* InGa6N4Sb3 (Cm): r2SCAN average bond length from N to its 4 closest atoms 2.062 angstrom